[EAM (force field)] TaAu [P4/nmm], +1.2% uniaxial strain along [100] (remark: without LO-TO splitting): highest phonon wavenumber at q = 0 (without LO–TO splitting) = 137 1/cm